{"compound": "fluorinated monoclinic HfO2(001) with 7.6 × 10¹⁴ bridging F atoms/cm²", "system": "O atom (bonded to H and O, and to Hf of the surface; donating an H bond to F, donating an H bond to O; one of 2 alike) of intact adsorbed H2O2, coverage 0.95 per nm²", "method": "r2SCAN ΔSCF on r2SCAN+rVV10 geometries", "remark": "its lab check passed, but had no case like this; one of several forms of this termination; the surface is metastable, as it has a lower form", "O 1s initial-state shift vs. the substrate line [eV]": 2.51}
{"compound": "bare CoSi2(111), ending in a Si-Co-Si trilayer", "system": "ordered monolayer of the phosphonic acid C8H19O3P (R-PO(OH)2 → RPO3H* + ½ H2, R = octyl), 3.28 molecules per nm², 2 per cell", "method": "BEEF-vdW on rev-vdW-DF2 geometries", "remark": "not checked against measurements; includes a rearrangement of the surface", "energy of reaction per attached molecule starting from the unfunctionalised substrate and the gas (negative if downhill) [eV]": -2.12}